* lone Co adatom on two epitaxial Ru monolayers strained to the in-plane lattice of the underlying Cu(111): transition-state theory on RPBE with PBEsol's prefactor (remark: not checked against measurements; the adatom is partly embedded, or the surface buckles under it; probably depends on the cell's size; the added element's arrangement is assumed) surface-diffusion hop rate per path, lowest-barrier direction, 25 °C 0.0097 s⁻¹, surface-diffusion hop rate per path, lowest-barrier direction, 100 °C 8.0 s⁻¹, surface-diffusion hop rate per path, lowest-barrier direction, 250 °C 17000 s⁻¹, surface-diffusion hop rate per path, lowest-barrier direction, 400 °C 1.2e+06 s⁻¹